Simulation summary

Q: What does r2SCAN give for an Al–B defect pair (Al(Si)–B(C)) in 3C-SiC (lowest-energy configuration for each charge state) (remark: not checked against measurements)?
A: The trap level Et − Ev (0/-) is 0.65 eV, the rate of change with pressure of ET − EV for the (0/-1) level is 1 meV/GPa and the pressure coefficient of the energy separation from the (0/-1) level up to the CBM is -4 meV/GPa.

Task: estimate the DD-PBE0 on HSE06 geometries result for a Rh-for-Hf substitution in monoclinic HfO₂ (charge +1, spin 1, about C1 symmetry, nucleus: Rh with 6 O at 1.84 to 2.14 Å, part of the defect and with the most spin) (remark: transition-metal guests' couplings missed their lab check; the orbital term is left out, and may be large).
Answer: A_iso(¹⁰³Rh) 37.8 MHz and anisotropic ¹⁰³Rh hyperfine constant b (A∥ = a + 2b) -10.7 MHz

Task: estimate the RPBE//rev-vdW-DF2 result for the reaction Co(Me-amd)2* → Co(CH3NC(CH3)NCH2)(Me-amd)* + H* on Co/Si-terminated CoSi2(110) (Me-amd: N,N'-dimethylacetamidinate).
Answer: activation energy (Ea) relative to the adsorbed reactant state 1.04 eV and transition-state level on the energy profile, with the gas-phase reactant as zero 0.53 eV

Task: estimate the LAK on r2SCAN geometries result for an O atom (bonded to 1 In and 2 Ga; 2.83 Å from the defect) at an O vacancy holding one H (charge -1; as H on metal; the missing O was bonded to 1 In, 1 Ga and 2 Zn; nearest metals Zn at 1.9 Å, Zn at 2.0 Å, Ga at 2.2 Å, In at 2.2 Å and Ga at 3.4 Å) in a-InGaZnO (In:Ga:Zn = 1:4:1) (remark: such values missed their lab check; a learned potential made the glass; metals trap two of the electrons, and in HSE06 such forms are almost never as stable as charge +1; includes a lasting rearrangement of the glass).
Answer: ¹⁷O quadrupolar coupling constant C_Q 5.14 MHz

Q: What does TASK give for H interstitial close to the Ge(001)/Al₂O₃ interface (7.0 Å into the Ge from interface 2 (lower Ge(001) face against Al₂O₃), q=+1 bonding 2 Ge, q=-1 bonding 1 Ge) (remark: one site in one model; the same calculation in HSE06 missed its lab check)?
A: The effective correlation energy U for defect charge q = 0 is -0.39 eV.

Q: What does rev-vdW-DF2 give for the reaction Ta(CH3OH)N* → TaN* + CH3OH* on N-terminated ε-TaN(10-11) (remark: this method missed its lab check)?
A: The activation energy (Ea) relative to the adsorbed reactant state is 0.98 eV.

Task: estimate the r2SCAN+rVV10 result for the band of the bend of OH bonded to Al (mixed with the motion of the slab's own bonds; the lower in wavenumber of 2 such; one mode per cell) at the reacting site before the step Al-O-H* + Hf(NMe2)4 → Al-O-Hf(NMe2)3* + HNMe2 (earlier: AlMe3 monomer binds at O-H and loses Me as CH4, then H2O replaces the grafted group's Me with OH, releasing CH4 (twice)) on α-cristobalite SiO₂(101) surface with 4.9 single silanol groups per nm² (1.6 nm² supercell) (remark: less sure, as it couples to atoms that were held).
Answer: relative contribution of the named vibration to the band 17 %

Task: estimate the LDA result for an antiparallel bilayer of MgI2 sliding from AbC AcB to AbC BaC stacking (sites lettered from the bottom, anions in capitals) (remark: not checked against measurements).
Answer: shear DW energy (FK model) 0.446 eV/nm, tensile domain wall energy (Frenkel-Kontorova model) 0.733 eV/nm and tensile domain wall thickness in the FK model 5.38 nm

Q: What does binary-encounter-Bethe (BEB) theory on G0W0 levels//ωB97X-D3(BJ) give for gaseous Mg(EtCp) (name: (ethylcyclopentadienyl)magnesium) (remark: not checked against measurements)?
A: The ionization rate constant Kiz for Maxwellian electrons at Te = 2 eV is 1.9e-15 m³/s, the ionization rate constant Kiz for Maxwellian electrons at Te = 3 eV is 9.4e-15 m³/s, the ionization rate constant Kiz for Maxwellian electrons at Te = 5 eV is 4.3e-14 m³/s and the ionization rate constant Kiz for Maxwellian electrons at Te = 10 eV is 1.8e-13 m³/s.

Q: What does HSE06 give for an Al–Al defect pair (Al(La)–Al(La)) in hexagonal La₂O₃ (charge +1, spin 1/2, about C1 symmetry, nucleus: Al with 4 O at 1.77 to 1.86 Å and 1 Al at 2.65 Å, part of the defect, 5.96 Å from the atom with the most spin) (remark: the isotropic part lacks core polarization)?
A: The isotropic component of the aluminum-27 hyperfine interaction is -0.03 MHz and the ²⁷Al anisotropic hyperfine constant b (A∥ = a + 2b) is 0.09 MHz.

Task: estimate the r2SCAN-D4//ωB97X-D3(BJ) result for the exit-channel complex of the gas-phase TiF₄ + GeH₃ → TiF₃ + GeH₃F abstraction (S = 1/2) (remark: not checked against measurements).
Answer: enthalpy minus the summed enthalpies of the isolated reactants, all at 298 K 0.0 kJ/mol

Task: estimate the PBEsol on HSE06 geometries result for a F–Si defect pair (F(O)–Si(Hf)) in ordered Hf₀.₅Zr₀.₅O₂ (Pc) (polar orthorhombic phase, Hf and Zr in alternate (001) planes, charge 0, spin 1/2, on the O site with 2 Hf and 1 Zr at a mean 2.11 Å, about C1 symmetry, nucleus: Zr with 7 O at 2.10 to 2.29 Å, 3.3 Å from the atom with the most spin) (remark: this charge is never the stable one).
Answer: quadrupole interaction constant eQV_zz/h for zirconium-91 18.3 MHz and integrated spin magnetization in the atom's Voronoi volume 0.011 electrons